Compound; Space group; System; Method; Remark; Result
theta-CuAl₂; -; (101) facet, 7.5 Å film; DFT (PBEsol); -; density of states within about 0.2 eV of the Fermi level 0.330 states/eV per atom
SnPb2Ge3; I-4m2; (100) surface, 9.0 Å film; DFT-LDA; doubtful; density of states within about 0.2 eV of the Fermi level 0.164 states/eV per atom
PdTa₂S₆; C2/m; 2D sheet, 1 layer; rSCAN; -; density of states within about 0.2 eV of the Fermi level 0.118 states/eV per atom
ZnCu₂; Cmcm; (001) facet, 3.7 Å film; revPBE+D3(BJ); doubtful; density of states within about 0.2 eV of the Fermi level 0.382 states/eV per atom
TaHfSe₄; P2/m; 2D sheet, 2 layers; DFT (PBEsol); doubtful; density of states within about 0.2 eV of the Fermi level 0.382 states/eV per atom
TiZrSi₄; P2/c; (001) facet, 4.3 Å film; vdW-DF-C09; -; density of states within about 0.2 eV of the Fermi level 0.509 states/eV per atom
Al; -; (110) thin film, about 7 Å thick; PW91; -; density of states within about 0.2 eV of the Fermi level 0.392 states/eV per atom
Au₃Sc; P6₃/mmc; (0001) facet, 12.0 Å film; DFT (PBE); doubtful; density of states within about 0.2 eV of the Fermi level 0.664 states/eV per atom
CuCo; P6̄m2; -; DFT-LDA; -; "density of states within about 0.2 eV of the Fermi level 1.158 states/eV per atom; mean Fermi velocity 2.826 10⁵ m/s; spin polarisation near the Fermi level -64.04 %; largest spin moment on one atom 1.416 μB"
Si₃C; Imm2; (110) facet, 9.7 Å film; DFT (r2SCAN); -; density of states within about 0.2 eV of the Fermi level 0.149 states/eV per atom
fcc Ni; -; (110) facet, 6.1 Å film; DFT (PBEsol); -; "density of states within about 0.2 eV of the Fermi level 1.749 states/eV per atom; spin polarisation near the Fermi level -79.78 %; largest spin moment on one atom 0.740 μB"
2H-Ag; -; -; SCC-DFTB (tight binding); -; "density of states within about 0.2 eV of the Fermi level 0.354 states/eV per atom; mean Fermi velocity 11.11 10⁵ m/s"
GaNi₂Sb; Pmn2₁; (100) facet, 5.5 Å film; DFT (PBE); -; density of states within about 0.2 eV of the Fermi level 0.752 states/eV per atom
CuNiCo; P3m1; (112̄0) facet, 3.7 Å film; DFT (PBEsol); -; "density of states within about 0.2 eV of the Fermi level 1.294 states/eV per atom; spin polarisation near the Fermi level -73.32 %; largest spin moment on one atom 1.938 μB"
TaW; Cmmm; -; DFT (PBE); -; "density of states within about 0.2 eV of the Fermi level 0.756 states/eV per atom; mean Fermi velocity 6.276 10⁵ m/s"
RhAl3; Pm-3m; -; WC; -; "density of states within about 0.2 eV of the Fermi level 0.313 states/eV per atom; mean Fermi velocity 6.161 10⁵ m/s"